DFT results

hexagonal AlAuNb (No. 187)
functional: DFT (r2SCAN)
formation energy: -0.29 eV atom⁻¹

monoclinic SnTl₄Se₃S (No. 9)
functional: r²SCAN+rVV10
formation energy: -0.48 eV atom⁻¹

cubic AlZnRhTi (No. 216)
functional: r²SCANh
formation energy: -0.75 eV atom⁻¹

triclinic Sc₃Bi₂Na₂F₁₇ (No. 2)
functional: r²SCAN+rVV10
formation energy: -3.49 eV atom⁻¹

LiMnFe4O8 (C2/m)
functional: r²SCAN+U
formation energy: -1.83 eV atom⁻¹

monoclinic Na₂LiScO₂N₆ (No. 8)
functional: r²SCANh
formation energy: -1.10 eV atom⁻¹

trigonal Au₂CaBaGe₂ (No. 164)
functional: DFT (r2SCAN)
formation energy: -0.73 eV atom⁻¹

tetragonal Ir₇Lu₄Ge₄B₂ (No. 139)
functional: DFT-PBE
formation energy: -0.69 eV atom⁻¹

orthorhombic ReB (No. 51)
functional: DFT-PBE
formation energy: 0.00 eV atom⁻¹

orthorhombic SnLiNaSe₂ (No. 31)
functional: HSEsol
formation energy: -0.93 eV atom⁻¹

rhombohedral Re₃S₂Cl₅ (No. 146), NM calculation
functional: DFT-PBE
formation energy: -0.67 eV atom⁻¹

triclinic ScNiNa₂O₄ (No. 2)
functional: r²SCAN+U
formation energy: -2.23 eV atom⁻¹

monoclinic Al₂Bi₃Te₃Br₉ (No. 8)
functional: r²SCAN+D4
formation energy: -0.85 eV atom⁻¹

triclinic CuKF₅ (No. 2)
functional: DFT (r2SCAN)
formation energy: -1.88 eV atom⁻¹

monoclinic Cr₃K₂F₉ (No. 8)
functional: r²SCAN+U
formation energy: -2.93 eV atom⁻¹

monoclinic Ni₄ScB₂ (No. 15)
functional: DFT (r2SCAN)
formation energy: -0.24 eV atom⁻¹